Computed values

When the reaction Na-O + H2O → Na-OH + H-O of one molecule with one Na-O bond in amorphous-phase Na₂Si₂O₅ (at one 2.23 Å bond picked as typical, with the attacked Na bonded to 5 O, and the leaving O to 1 Si and 3 Na at angles of 97°, 97° and 134° to the bond, at the transition state) is calculated with r²SCAN+rVV10 (remark: a learned potential made the glass; other bonds change too; the attacked bond doesn't fully break), the net atomic charge on the attacked Na (Bader) is 0.87 e, the Bader charge on the leaving O atom is -1.46 e, the Bader charge q of the O from the incoming molecule is -1.38 e and the AIM charge on the hydrogen atom being transferred is 0.62 e.